HISS run on CsCoO2 (space group P4/nmm) (remark: not the ground state) finished: hole effective mass (harmonic mean over directions) = 1.399 m_e, GH = 18.02 GPa, Hill Young's modulus EH = 44.80 GPa, elastic stiffness coefficient c11 = 85.91 GPa, elastic stiffness coefficient c12 = 70.64 GPa, elastic stiffness coefficient c13 = 17.72 GPa
PBEsol+D3 run on γ-InSe (space group R3m) finished: lowest zone-centre optic mode frequency (negative when imaginary) = 38.50 cm^-1
HSE06 run on In2Al2PAs3 (space group P3m1), +1.2% biaxial strain in the (10-10) plane finished: lowest zone-centre optic mode frequency (negative when imaginary) = 44.43 cm^-1
r2SCAN run on Ag3VTe4 (space group P-43m) finished: hole effective mass (harmonic mean over directions) = 0.467 m_e
PET-MAD-S 1.6 (machine-learned potential) run on La7In (space group Fm-3m), +4.5% uniaxial strain along [110] (remark: doubtful: this method may have relaxed the cell to another structure than the given one) finished: lowest zone-centre optic mode frequency (negative when imaginary) = -38.78 cm^-1
GW (G₀W₀@r2SCAN) run on KBiTe2 (space group R3m), at 3 GPa finished: calculated direct gap Eg,dir = 2.231 eV
PET-MAD-S 1.6 (machine-learned potential) run on TaMoCN (space group P-3m1) finished: formation energy = -0.48 eV atom⁻¹
DD-RSH-CAM run on BeCu2SnSe3S (space group P1) finished: calculated band gap = 1.74 eV
MACE-MPA-0 (machine-learned potential) run on Ga3BN3As (space group P3m1) finished: cell volume per atom = 12.4 Å^3/atom
HSE06 run on RuCu2Al (space group Pmmm) finished: density of electronic states g(E) within roughly 0.2 eV on either side of the Fermi level = 0.242 states/eV per atom, average band velocity magnitude at EF = 6.765 10⁵ m/s
BEEF-vdW run on SnSeTe (space group C2/m), on the lattice of PtSeTe finished: density of electronic states g(E) within roughly 0.2 eV on either side of the Fermi level = 0.355 states/eV per atom
PBEsol run on LiInAs (space group P-3m1) (remark: without LO-TO splitting) finished: highest optical phonon frequency at Γ = 331 cm^-1
r2SCAN run on SnSTe (space group I212121) finished: lowest zone-centre optic mode frequency (negative when imaginary) = 18.01 cm^-1
r2SCAN run on AgIn4AlTe8 (space group P-42m) finished: lowest zone-centre optic mode frequency (negative when imaginary) = 30.98 cm^-1, average κL at 300 K = 1.994 W/(m K), κ_lat ⊥ c at 300 K = 2.338 W/(m K), lattice contribution to the c-axis thermal conductivity at 300 K = 1.305 W/(m K), κl,avg (300 K, no isotope scattering) = 2.008 W/(m K)
PBEsol run on CsLiHfBr4Cl2 (space group C2) (remark: without LO-TO splitting) finished: highest optical phonon frequency at Γ = 292 cm^-1
PBEsol run on MgYZn2Pb (space group I-4m2) finished: K0 = 64 GPa
HSE06 run on Re3Ru5 (space group P-6m2) (remark: doubtful: it includes the strain energy of another functional's geometry) finished: formation energy = -0.08 eV atom⁻¹
HSE06 run on KGa2F7 (space group Cmmm), on the lattice of KSc2F7 finished: calculated direct gap Eg,dir = 5.179 eV
r2SCAN run on MnRh2Al3 (space group P4/mmm), +3% biaxial strain in the (110) plane (remark: without LO-TO splitting) finished: highest optical phonon frequency at Γ = 375 cm^-1
MACE-MPA-0 (machine-learned potential) run on RbK3Na4S4 (space group I4mm) finished: transverse wave speed cT in a polycrystalline solid = 2.528 km/s, Debye temperature from elastic constants = 278.9 K
r2SCAN run on InSb (space group P4/nmm) (remark: doubtful: it relaxed to a cell whose proportions differ from the given one's by over 8%) finished: density of electronic states g(E) within roughly 0.4 eV on either side of the Fermi level = 0.349 states/eV per atom, highest phonon frequency at q = 0 for the cell used in the calculation = 159.8 cm^-1
WC run on Mn3Pb (space group P63/mmc) finished: density of electronic states g(E) within roughly 0.2 eV on either side of the Fermi level = 1.029 states/eV per atom, spin polarization near the Fermi level = -45.97 %, maximum site-projected spin moment = 3.405 μ_B
HSEsol+SOC run on HfAlSe (space group P4/nmm), on the lattice of HfGaSe finished: calculated band gap = 0.00 eV
r2SCAN run on Pb2CdSn2S5 (space group R-3m) (remark: without LO-TO splitting) finished: highest optical phonon frequency at Γ = 242 cm^-1